Computed values

Q: What does DFT-r2SCAN give for the (101) facet of tetragonal Nb4ZnSi (P4/mcc, no. 124) (7.8 Å film)?
A: The work function is 4.02 eV.

Q: What does DFT-PBEsol give for the (10-10) surface of Ta4W5 (P-3m1) (7.8 Å film)?
A: The work function is 4.18 eV.

Task: estimate the DFT-r2SCAN result for a thin (100)-oriented layer of TiPt3 (about 8 Å thick).
Answer: work function 4.88 eV

Q: What does DFT (LDA) give for a thin (110)-oriented layer of TiRu2Ni3Al4 (about 8 Å thick, with Pt for the outermost Al)?
A: The work function is 5.39 eV.

Q: What does PBEsol+SOC give for the (100) surface of EuGa2Al2 (I4/mmm) (4.2 Å film)?
A: The work function is 4.09 eV.

Q: What does DFT-PBEsol give for a thin (10-11)-oriented layer of SrZn2 (about 14 Å thick, with Ca for the outermost Sr)?
A: The work function is 2.96 eV.

Task: estimate the r2SCAN+rVV10 result for the (0001) facet of rhombohedral NiCu2Sn4 (R-3m, no. 166) (8.8 Å film).
Answer: work function 4.17 eV

Q: What does DFT-PBEsol give for the (100) facet of tetragonal NbNiAl2 (I-4m2, no. 119) (3.8 Å film)?
A: The work function is 3.98 eV.

Task: estimate the HISS result for a (10-10) film of TaCrAlC (about 8 Å thick (on the ordered crystal's own axes), with Ti for the outermost Al) (remark: doubtful).
Answer: work function 4.00 eV

Task: estimate the v2-sregTM result for the (001) facet of tetragonal HfTiCu (P4/nmm, no. 129) (10.6 Å film).
Answer: work function 4.16 eV

Q: What does optPBE-vdW give for the (010) facet of monoclinic RuRh2Pt6 (C2/m, no. 12) (3.9 Å film)?
A: The work function is 5.79 eV.

Q: What does DFT-r2SCAN give for the (100) facet of monoclinic Pt4CuGa (C2/m, no. 12) (22.0 Å film)?
A: The work function is 5.58 eV.

Task: estimate the r2SCAN+rVV10 result for the (100) facet of orthorhombic Hf2MoPtSi2 (Pmn2_1, no. 31) (11.1 Å film).
Answer: work function 4.13 eV

Q: What does DFT-PBEsol give for the (010) surface of Mg5Rh6Bi (Cmmm) (13.2 Å film)?
A: The work function is 4.32 eV.

Q: What does r2SCAN+SOC give for the (110) facet of tetragonal La2ScAg (P4mm, no. 99) (10.0 Å film)?
A: The work function is 2.91 eV.

Task: estimate the DFT (LDA) result for the (10-10) facet of C14 Laves phase BaMg2 (11.3 Å film).
Answer: work function 1.32 eV

Task: estimate the DFT-PBEsol result for N substituting for O in a sheet of SnO (12.5% N).
Answer: work function 4.96 eV

Task: estimate the HISS result for the (100) facet of tetragonal Ti2NbAl5 (I4/mmm, no. 139) (9.8 Å film).
Answer: work function 4.24 eV

Task: estimate the DFT-HSE06 result for the (110) facet of tetragonal Sc5RhAu4 (P4/mmm, no. 123) (9.4 Å film).
Answer: work function 3.73 eV

Task: estimate the DFT-PBEsol result for the (001) surface of Ir2NiO6 (P42/mnm) (18.5 Å film).
Answer: work function 5.87 eV

Task: estimate the DFT-PBEsol result for the (010) facet of orthorhombic ScCuGa2 (Cmcm, no. 63) (9.6 Å film).
Answer: work function 3.73 eV

Q: What does DFT (LDA) give for the (11-20) facet of rhombohedral Ti (R-3m, no. 166) (7.2 Å film)?
A: The work function is 3.28 eV.
Experimentally, Ti (P63/mmc) has a work function of 4.1 eV (photoelectric).

Task: estimate the GAM result for the (10-10) surface of TaPd3 (P63/mmc) (14.2 Å film).
Answer: work function 4.60 eV

Q: What does DFT-PBEsol give for the (110) facet of tetragonal Ta8Sn (I4/mmm, no. 139) (6.9 Å film)?
A: The work function is 4.93 eV.